CaLa8Ru27Si17C (space group Amm2) by r²SCAN -> magnetization M 0.00 μB per atom
RbVN2 (space group Pbca) by r²SCAN+rVV10 -> magnetization M 0.00 μB per atom
Ni(OH)2 (space group P-3m1) by r²SCAN+U+rVV10 -> magnetization M 0.00 μB per atom
K4Sc14S21 (space group Cm) by r²SCAN -> magnetization M 0.00 μB per atom
BeGaB3O7 (space group C2221) by HSE -> magnetization M 0.00 μB per atom
CuInUS3 (space group Cmcm) by r²SCAN+rVV10 (remark: the magnetic order is undecided) -> magnetization M 0.33 μB per atom
Sr5Bi3 (space group P63/mcm) by r²SCAN (remark: the magnetic order is undecided) -> magnetization M 0.12 μB per atom
LiMg2NiO4 (space group Cmce) by r²SCAN+U (remark: the magnetic order is undecided) -> magnetization M 0.00 μB per atom
Ca2Fe2O5 (space group P-3m1) by r²SCAN+U -> magnetization M 0.00 μB per atom
BiSb3Te6 (space group R3m) by r²SCAN+rVV10 -> magnetization M 0.00 μB per atom
Ba5VMo4O20 (space group P-1) by r²SCAN+U (remark: the magnetic order is undecided) -> magnetization M 0.00 μB per atom
LiUN2 (space group I41/amd) by r²SCAN -> magnetization M 0.00 μB per atom
SiP (space group Cmc21) by HSE -> magnetization M 0.00 μB per atom
ordered Mg0.5Cd0.5S (space group Pna21) by r²SCAN+rVV10 -> magnetization M 0.00 μB per atom
Ni3GaSb (space group Pnma) by HSE -> magnetization M 0.19 μB per atom
TlLa11Nb4O28 (space group Pm) by HSE -> magnetization M 0.00 μB per atom
CsInC4 (space group P6/mmm) by r²SCAN -> magnetization M 0.00 μB per atom
Li3MgGa4O7N (space group Cm) by r²SCAN+rVV10 -> magnetization M 0.00 μB per atom
Ni9Pt7 (space group R-3m) by r²SCAN -> magnetization M 0.60 μB per atom
K2MgAu9 (space group Pmm2) by r²SCAN -> magnetization M 0.00 μB per atom
CeBiHf10O24 (space group P1) by r²SCAN -> magnetization M 0.00 μB per atom
AuNb29N50 (space group Amm2) by r²SCAN -> magnetization M 0.00 μB per atom
Cu3Mg2SbO6 (space group C2/m) by r²SCAN -> magnetization M 0.00 μB per atom
Pt2GaO6 (space group P42/mnm) by GGA-PBEsol -> magnetization M 0.00 μB per atom